DFT results

Formula & Symmetry & Case & Method & Remark & Result \\
\hline
Rh$_2$YP$_2$ & P4/nmm, tetragonal & - & rMS-RPBEl & - & volume 15.9 A^3/atom \\
molybdenum phosphide & P6$_3$/mmc, hexagonal & - & hybrid DFT (HSE06) & - & enthalpy of formation -0.69 eV/atom \\
Hf2IrSi2 & P4/mbm & +4.5% shear strain between [100] and [001] & DFT (LDA) & - & mean density of states in a window of roughly ±0.2 eV centred on E$_F$ 0.425 states/eV per atom \\
CaZn2O3 & P3m1 & - & AM05 & doubtful & hole eff. mass (directional harmonic avg.) 1.166 m_e \\